| Formula | Space group | Method | Shear modulus [GPa] | Modulus of elasticity [GPa] |
|---|---|---|---|---|
| Cu1 Ga1 Te4 Zn2 | I-42m, #121 | DFT-r2SCAN | 27 | 68 |
| Ni2 O7 Sc2 | Fd-3m, #227 | r2SCAN+U | 139 | 347 |
| Be3 W1 | P-3m1, #164 | DFT-r2SCAN | 161 | 377 |
| Mg1 N1 Sc3 | Pm-3m, #221 | DFT-r2SCAN | 61 | 152 |
| O7 Pb1 V2 | P-31c, #163 | DFT-r2SCAN | 21 | 50 |
| spinel CuCr2Se4 | - | DFT-r2SCAN | 31 | 82 |
| As1 Ti1 | P63/mmc, #194 | DFT-r2SCAN | 73 | 183 |
| C3 Si1 Ta2 | R3m, #160 | DFT-r2SCAN | 145 | 369 |
| Ca1 Li4 Mo3 O12 | I-42d, #122 | DFT-r2SCAN | 29 | 76 |
| Li2MgO2 | P-3m1 | r2SCAN+rVV10 | 94 | 224 |
| Br1 La3 O2 Ru1 Sb1 Si1 | P4/nmm, #129 | r2SCAN+rVV10 | 35 | 90 |
| Zn2GaPN4 | I-4 | r2SCAN+rVV10 | 110 | 279 |
| TiSiAs | P4/nmm | DFT-r2SCAN | 100 | 241 |
| La1 N2 W1 | Pnma, #62 | DFT-r2SCAN | 88 | 210 |
| La1 Li3 Sb2 | P-3m1, #164 | DFT-r2SCAN | 32 | 78 |
| MgSO4 | Pnma | DFT-r2SCAN | 50 | 122 |
| K1 Sc2 Sr1 Zn8 | P6/mmm, #191 | r2SCAN+rVV10 | 27 | 68 |
| Al1 Bi1 Mg2 Mo6 O24 | R3, #146 | DFT-r2SCAN | 18 | 44 |
| O16 Tc1 Ti7 | P21/m, #11 | DFT-r2SCAN | 62 | 169 |
| Cu3 Ga2 Ir1 O6 | C2/m, #12 | r2SCAN+U | 58 | 157 |
| FeGa | P6/mmm | DFT-r2SCAN | 71 | 178 |
| K2 La1 O10 Sb3 | P23, #195 | r2SCAN+U | 57 | 145 |
| B1 N1 Pd1 Sr1 | P4/nmm, #129 | DFT-r2SCAN | 57 | 146 |
| La2 Ni1 Si1 | P21/m, #11 | DFT-r2SCAN | 24 | 64 |
| N5 Ti2 W3 | Cm, #8 | DFT-r2SCAN | 245 | 600 |
| Ag2 S3 Si1 | Cmc21, #36 | r2SCAN+rVV10 | 14 | 38 |
| Ta3VN4 | P-6m2 | DFT-r2SCAN | 252 | 608 |
| Bi1 S2 Sb1 Te1 | Pnma, #62 | r2SCAN+D4 | 16 | 40 |
| Al1 Hf2 O7 Y1 | Cmcm, #63 | DFT-r2SCAN | 124 | 315 |
| Hf15 O32 Pd1 | P1, #1 | DFT-r2SCAN | 101 | 264 |
| brannerite CeTi2O6 | - | r2SCAN+U | 65 | 170 |
| As1 Be2 Br1 | I-42d, #122 | r2SCAN+rVV10 | 32 | 80 |